First-principles data

ZrMoCN (space group R3m, #160)
functional: DFT (PBEsol)
V/N: 11.0 Å^3/atom

BaB6 (barium hexaboride) (space group Pm-3m, #221)
functional: WC
calculated bandgap: 0.00 eV

LiZn2AlSe4 (space group I-4), on the lattice of LiCd2AlSe4
functional: rSCAN
harmonic average of the effective mass of holes over crystal directions: 0.498 m_e

ordered PbZn2S0.5Se2.5 (space group Cm, #8)
functional: DFT (PBEsol)
formation energy per atom: -0.53 eV atom⁻¹

SrZrP2O8 (space group P-3m1)
functional: MACE-MPA-0+D3(BJ) (machine-learned potential)
formation energy per atom: -3.00 eV atom⁻¹

magnesium palladium boride (Mg2Pd6B) (space group Fm-3m, #225), +1.5% [110] uniaxial strain
functional: DFT (PBEsol)
V/N: 14.3 Å^3/atom

ReNi4 intermetallic (space group I4/m, #87)
functional: RPA@r2SCAN
formation energy per atom: -0.01 eV atom⁻¹

Ir3Pt4Cu intermetallic (space group P4/mmm, #123)
functional: MACE-MPA-0 (machine-learned potential)
remark: without LO-TO splitting
highest phonon wavenumber at q = 0 (without LO–TO splitting): 201 1/cm

ordered VRhGa0.5Al0.5 (space group P-6m2, #187)
functional: MACE-MPA-0 (machine-learned potential)
Voigt–Reuss–Hill shear modulus: 34.09 GPa
polycrystalline Young's modulus (Hill): 95.92 GPa
stiffness matrix element C11: 268.6 GPa
stiffness matrix element C12: 166.8 GPa
stiffness matrix element C13: 88.98 GPa
stiffness matrix element C33: 316.2 GPa

ordered Mg0.25Zn0.75WO4 (space group C2, #5)
functional: DFT (PBEsol)
V/N: 11.0 Å^3/atom

Mn6CoNi3 (space group P4mm)
functional: SevenNet-l3i5 (machine-learned potential)
remark: without LO-TO splitting
highest phonon wavenumber at q = 0 (without LO–TO splitting): 406 1/cm

YOI (yttrium oxyiodide) (space group R-3m, #166)
functional: r2SCAN+rVV10
calculated smallest valence-to-conduction band gap at the same k-point: 2.739 eV

Pb3SSe2 (space group C2/m), C2/m order
functional: LAK
remark: doubtful: it includes the strain energy of another functional's geometry
configurational energy (C2/c ordering taken as zero): -1.093 meV per atom

Ga5NSb4 (space group Imm2, #44)
functional: r2SCAN meta-GGA
formation energy per atom: -0.10 eV atom⁻¹

alpha-magnesium, ε_biax = +1% in the (0001) plane
functional: r2SCAN meta-GGA
remark: doubtful: the k-mesh, or the interpolation on it, may be too coarse
E_strained − E_unstrained: 1.066 meV per atom
average in-plane stress (σ_xx + σ_yy)/2 (tensile > 0): 0.851 GPa

ordered Pt2AuIn0.5Ga0.5 (space group P4/mmm, #123)
functional: r2SCAN meta-GGA
DOS within ~0.4 eV of E_F: 0.292 states/eV per atom

Ir8Ni intermetallic (space group I4/mmm, #139), +1.5% [100] uniaxial strain
functional: HSEsol+SOC
DOS within ~0.2 eV of E_F: 0.861 states/eV per atom

NaH6PO6 (space group P212121), at 5 GPa
functional: DD-r2SCANH
calculated bandgap: 10.62 eV

Tl3TeO3F3 (space group R3)
functional: AK13
CBM effective mass: 0.75 m_e

La2NiSn (space group Pnma)
functional: DFT (PBEsol)
unit-cell parameter a: 8.311 Å
lattice parameter b: 4.500 Å
lattice parameter c: 11.48 Å
mass per unit volume: 7.045 g cm⁻³
nearest-neighbor distance averaged over all atoms: 2.749 Å

delta-hafnium nitride
functional: SOGGA11
formation energy per atom: -1.86 eV atom⁻¹
experiment: formation enthalpy -371 kJ/mol

Ti9Zn3CN2 (space group P-3m1)
functional: HISS
calculated bandgap: 0.00 eV

potassium tantalum oxide (KTaO2) (space group R3m, #160)
functional: r2SCAN meta-GGA
harmonic average of the effective mass of holes over crystal directions: 0.550 m_e

SrAu2GeS2Se2 (space group P21212, #18), P21212 site ordering, fraction of unlike pairs = 46%
functional: HSE06 hybrid DFT
V/N: 28.2 Å^3/atom

Mn2S3 (manganese(III) sulfide) (space group R-3c, #167), under 6 GPa
functional: HSE06 hybrid DFT
total magnetic moment per atom: 0.00 μB/atom

K2TiBr4I2 (space group C2/m, #12)
functional: DFT (PBEsol)
harmonic average of the effective mass of holes over crystal directions: 1.017 m_e
median optical transition energy: 3.559 eV

SeO3 (selenium trioxide) (space group R-3c, #167)
functional: DFT (PBEsol)
bulk modulus: 124 GPa

HfMnCoPt (space group Pmmm), +1% biaxial strain in the (001) plane
functional: WC
DOS within ~0.2 eV of E_F: 0.648 states/eV per atom
avg. Fermi velocity v_F: 3.528 10⁵ m/s
spin polarization near E_F: -62.15 %
highest spin moment of any atom: 3.086 μB

PbSn5Te6 (space group C2/m)
functional: HSE06 hybrid DFT
calculated smallest valence-to-conduction band gap at the same k-point: 0.415 eV

TiNb4 intermetallic (space group I4/m, #87)
functional: r2SCAN meta-GGA
unit-cell parameter a: 7.344 Å
lattice parameter c: 3.300 Å
mass per unit volume: 7.827 g cm⁻³
nearest-neighbor distance averaged over all atoms: 2.810 Å
smallest first-neighbour distance of titanium: 2.889 Å
longest Ti bond length in the first coordination shell: 3.300 Å

Ti5Mo4Ir intermetallic (space group P4/mmm, #123)
functional: MACE-MPA-0 (machine-learned potential)
stiffness matrix element C44: 12.81 GPa
Poisson's ratio (Voigt–Reuss–Hill average): 0.419
v_L (polycrystal): 4.583 km s⁻¹
transverse elastic wave velocity in the polycrystal: 1.714 km s⁻¹
Debye temperature derived from elastic moduli: 231.4 K

Hg2Zn5S5Se2 (space group R3m, #160), ε_biax = +0.8% in the (0001) plane
functional: r2SCAN meta-GGA
calculated bandgap: 1.08 eV